1. beta-PbF2: r²SCAN shear modulus 25 GPa, Young's modulus 67 GPa [observed: shear modulus 22.43 GPa (fluorite, 298 K, Hill average of single-crystal elastic constants, resonance), Young's modulus 60.6 GPa (β)]
2. hexagonal Al2AuAgO4 (space group P-6m2): r²SCAN shear modulus 68 GPa, Young's modulus 182 GPa
3. orthorhombic ZrCu2Rb2Te4 (space group C222): r2SCAN+rVV10 shear modulus 16 GPa, Young's modulus 41 GPa
4. tetragonal Si39C41 (space group P-4): r²SCAN shear modulus 205 GPa, Young's modulus 475 GPa
5. TiTaMo2 (space group Fm-3m): r²SCAN shear modulus 42 GPa, Young's modulus 118 GPa
6. hexagonal WTiN2 (space group P63/mmc): r²SCAN shear modulus 164 GPa, Young's modulus 423 GPa
7. orthorhombic AuPt23Mn7Th (space group Amm2): r²SCAN shear modulus 71 GPa, Young's modulus 193 GPa
8. tetragonal CuKSe2 (space group P4/mbm): r²SCAN shear modulus 13 GPa, Young's modulus 34 GPa
9. rhombohedral Zr2NaO2 (space group R-3m): r²SCAN shear modulus 76 GPa, Young's modulus 186 GPa
10. Ta3OsSi3 (space group Cmcm): r²SCAN shear modulus 110 GPa, Young's modulus 286 GPa
11. rhombohedral V8Sc12C19 (space group R-3m): r²SCAN shear modulus 136 GPa, Young's modulus 329 GPa
12. trigonal AlSi2C2N (space group P3m1): r2SCAN+rVV10 shear modulus 171 GPa, Young's modulus 409 GPa